## sulfur at a Σ13 (510)[001] symmetrical tilt grain boundary in body-centered cubic molybdenum, 1.32 solute atoms/nm²
RPBE results
remark: the same calculation in r2SCAN missed its lab check
segregation energy from its most stable site in bulk Mo (negative if bound) (most stable site): -2.63 eV